* RbBF4 (rubidium fluoroborate) (space group I41/amd): DD-r²SCANH with spin-orbit coupling calculated band-gap energy 14.7 eV
* Mo2SiO4 (space group Fddd): r²SCAN+U net spin moment 0.0 μB per atom
* (PH4)(PF3)2(PO2F2) (space group P2): r²SCAN+rVV10 net spin moment 0.0 μB per atom
* Ca3AgOsO6 (space group R-3c): DFT-r2SCAN net spin moment 0.0 μB per atom
* Li3CdGaS4 (space group I-4): HSEsol calculated E_g^dir 3.27 eV, density ρ 3.17 g/cc, E_compound − E_competing phases 170 meV atom⁻¹
* CrV2O3 (space group P4/mmm), ISPIN = 1: DFT-PBE average volume per atom 10 A^3/atom
* FeZrSbO6 (space group P312): r²SCAN+U calculated E_g^dir 2.58 eV
* TlLuTe2 (space group R3m): r²SCAN+rVV10 net spin moment 0.0 μB per atom